DFT results

monoclinic ZrO₂ (space group No. 14), Cl dopant on an O site neighboring interstitial O by r2SCAN (remark: Cl_O–O_i(0) has rearranged away from the named sites) → metastable trap level Et − Ev (+/0) 1.64 eV, metastable trap level Et − Ev (0/-) 1.04 eV
monoclinic HfO₂ (space group No. 14), Ba dopant on a Hf site neighboring H in an interstitial position by HSE06 → metastable trap level Et − Ev (0/-) 1.32 eV, metastable trap depth Ec − Et (0/-) 4.37 eV, metastable trap level Et − Ev (2-/3-) 2.46 eV, metastable trap depth Ec − Et (2-/3-) 3.23 eV
HfZrO4 (space group Pc), Ga on Hf's site next to W on Hf's site, an ordered alloy by r2SCAN (remark: a level of Ga_Hf–W_Hf may be missing) → metastable trap level Et − Ev (2-/3-) 4.27 eV, metastable trap level Et − Ev (5-/6-) 4.52 eV